DFT results

At the DD-RSH-CAM level, Ru_{Si} in sinoite (Si2ON2) shows a shortest Ru–O separation, defect charge +2 of 1.77 Å, a magnitude of the Ru displacement from its lattice site for defect charge +2 of 0.10 Å, a shortest Ru–O separation, defect charge +1 of 1.77 Å, a magnitude of the Ru displacement from its lattice site for defect charge +1 of 0.15 Å, a shortest Ru–O separation, defect charge 0 of 1.79 Å and a magnitude of the Ru displacement from its lattice site for defect charge 0 of 0.21 Å.
According to HSE06 at r²SCAN's lattice, a nearest-neighbor C_{i}–Mg_{Si} pair in 4H-SiC (4H polytype, charge -2, Cs symmetry, local vibrational mode: the 3rd highest of 3, in a phonon gap) (remark: its lab check passed, but had no case like this) has a harmonic wavenumber of 666 1/cm.
According to r²SCAN+rVV10, a gain peak (mostly the antisymmetric C-H stretch of CH3 bonded to N; the lower in wavenumber of 2 such) in the infrared difference spectrum (after less before, reacting groups only, field normal to the surface, 20 cm-1 line width) of the step SiMe3(NMe2) → SiMe3* + NMe2* on bare AlN(10-10) (0.9 nm² cell) (remark: not checked against measurements; the product may have lower forms) has an IR intensity gain per cell, expressed as a single line of equal peak height of 58 km/mol.
At the r²SCAN on r²SCAN+rVV10 geometries level, a Cl atom (bonded to Zr of the surface; accepting 2 H bonds from O) of reacted SiMe3Cl (split into C3H9Si (on O) and Cl (on Zr)) on hydroxylated m-ZrO2(-111) slab with 4.5 bridge-bonded OH per nm² of surface (coverage 0.75 per nm²) (remark: other products may be lower) shows a Q_Bader of Cl (ground state) of -0.75 e, a Bader charge of Cl with the core hole (hole charge included) of 0.02 e and a change in adsorbate Bader electron population from the ground state to the core-hole state (overestimates electron transfer) of 0.19.